DFT (r2SCAN) run on (1 1 2)-oriented tetragonal PbPd5P surface (P4/mmm) finished: surface formation energy = 1.09 J m-2
r2SCANh run on monoclinic VCaSiO5 (P2_1/c) finished: V/N = 11.2 Å³ per atom
r2SCAN+rVV10 run on tetragonal In3Zr2 (P4/m) finished: ρ_calc = 8.00 g/cc, energy above the convex hull of competing phases = -6 meV per atom, cohesive energy per atom = 4.42 eV atom⁻¹, D(E_F) = 0.51 per eV per atom
DFT (r2SCAN) run on Pd2Ag3 (R-3m) finished: mean energy for a set of vacant lattice sites = 1.08 eV
DFT (r2SCAN) run on orthorhombic Pt4Tb3Si4 (Immm), neutral vacancy on the Tb sublattice, Tb-rich finished: E_form = 4.05 eV
DFT (r2SCAN) run on BaTe3 (P-421m), gap: HSE06, wavelength: 589, thickness: 500 finished: computed E_P at the smallest direct gap = 0.05 eV
r2SCAN, with faces that a learned potential relaxed and DFT didn't run on orthorhombic GeO2 (Ibam), face: (1 1 0) finished: energy of formation of a 5 nm nanocrystal based on surface slabs optimised with an ML potential instead of DFT = -1.554 eV atom⁻¹
DFT (r2SCAN) run on rhombohedral VCu12As3S16 (R3c) finished: bulk modulus B = 69 GPa
RPBE run on (0001)-oriented rhombohedral Ni2LaSi surface (R-3m) finished: DFT (RPBE) adsorption energy for H* = -0.79 eV, OH adsorption energy (RPBE) = -2.17 eV, difference in adsorption energy (H minus OH) calculated with the RPBE functional = 1.38 eV
the study of a defect (r2SCAN, against HSE06's band edges) run on Ag2Zn(CO3)2 (R-3), Tl on Zn's site finished: defect formation energy for a midgap Fermi level, minimized over the allowed atomic chemical potentials = 0.72 eV
DFT (PBEsol) run on D03 WTa3 finished: ρ_calc = 17.70 g/cc, energy above the convex hull of competing phases = 17 meV per atom, D(E_F) = 0.99 per eV per atom
r2SCAN+rVV10 run on tetragonal ThB4 (P4/mbm) finished: bulk modulus B = 207 GPa
HSE06 with spin-orbit coupling run on spinel CdAl2O4 (Fd-3m) finished: computed bandgap energy = 4.49 eV
the study of adsorption in HSE06+D4 (starting from r2SCAN's structures) run on (10-14)-oriented rhombohedral La2CSe surface (R-3m), slab: large finished: HSE06+D4 adsorption energy of chlorine = -1.83 eV
DFT (r2SCAN) run on cubic GdF3 (Fm-3m) finished: V/N = 11.0 Å³ per atom
hybrid DFT (HSE06) run on orthorhombic InLaO3 finished: computed smallest valence-to-conduction band separation at the same k-point = 4.38 eV
DFT (r2SCAN) run on hexagonal Bi5HfLa3 (P6_3/mcm) finished: E_f = -0.96 eV atom⁻¹
DFT (r2SCAN) run on MnMoN2 (Pbcm) finished: E_f = -0.64 eV atom⁻¹
hybrid DFT (HSE06) run on rhombohedral SnPb4Te5 (R-3m) finished: valence band complexity factor N_v*K* from HSE06 = 3.9, smallest eigenvalue of the HSE06 hole effective mass tensor = 0.05 m_0, m_h* in the heaviest direction (HSE06) = 0.06 m_0, minimum vertical separation between the two highest valence bands near the VBM (HSE06) = 0.27 eV, assured p-type complexity factor at the HSE06 level = 1.2, assured hole density-of-states effective mass (HSE06) = 0.07 m_0
DFT (r2SCAN) run on monoclinic Cs2Mn2C12O12·2H2O (P2_1/c) finished: ρ_calc = 3.08 g/cc, energy above the convex hull of competing phases = 123 meV per atom, cohesive energy per atom = 5.48 eV atom⁻¹
hybrid DFT (HSE06) run on monoclinic Lu31BiO64 (Cm) finished: computed bandgap energy = 5.10 eV
DFT (r2SCAN) run on monoclinic AgO finished: magnetization M = 0.00 μB/atom
r2SCAN+rVV10, against HSE06's band edges run on tetragonal Sn2BeMgAs4 (I-4), As-site Ge finished: acceptor charge transition level referenced to the VBM = 0.54 eV, energy separation between the deepest defect level and the nearest band edge = 0.54 eV
r2SCAN+rVV10 run on cubic RhFeNb6 (Pm-3) finished: shear modulus = 85 GPa, E-modulus = 223 GPa